Calculated properties

compound	symmetry	system	method	result
BiSeCl	Pnma	-	r2SCAN+rVV10	6s orbital population per Bi atom (occupied states) 2.0; occupied Bi 6s band center relative to the valence band maximum -9.55 eV; 6p orbital population per Bi atom (occupied states) 2.2; 4p orbital population per Se atom (occupied states) 4.5; occupied Se 4p band center relative to the valence band maximum -1.49 eV; 3p orbital population per Cl atom (occupied states) 5.5
CsCuCl2	R-3m	-	r2SCAN + SOC	spin splitting of the valence band 0.00 meV; valence-band spin-splitting constant 0.00 eV Å; conduction-band spin splitting 0.00 meV; conduction-band spin-splitting constant α 0.00 eV Å
Ti4RhIr	C2/m	-	r2SCAN meta-GGA	ρλ product along the least favorable axis 22.4 ×10⁻¹⁶ Ω m²
Pd5Pt6Sb	Immm	antimony-121 Mössbauer spectra	r2SCAN meta-GGA	antimony isomer shift referenced to InSb 2.15 mm/s; Mössbauer quadrupole coupling of antimony 1.04 mm/s; Vzz(Sb) -2.36 ×10²¹ V/m²; electric field gradient asymmetry η at the antimony nucleus 0.13
Ca2NiNb2O8	C2/c	-	r2SCAN+U	hole effective mass at 8° from the normal to the ab plane 2.2 mₑ; hole effective mass at 8 degrees from the crystallographic a direction 6.4 mₑ; effective hole mass parallel to b 15 mₑ
MoRu3Al2	P4/mmm	-	r2SCAN meta-GGA	formation energy per atom -0.51 eV per atom
Ba7Rh(BO3)6	R-3	-	r2SCAN meta-GGA	modulus of elasticity in shear 30.2 GPa; modulus of elasticity 79.4 GPa; Poisson's ratio ν 0.31; density 5.01 g/cm^3; bulk modulus B 69.2 GPa; universal anisotropy index (5G_V/GR + KV/KR − 6) 0.14
Sr2CoTiO6	Fm-3m	-	r2SCAN+U	Vzz(O) 10.3 ×10²¹ V/m²; electric field gradient asymmetry η at the oxygen nucleus 0.15; magnitude of CQ(O) 6.38 MHz; highest nuclear quadrupole resonance frequency of oxygen 1.90 MHz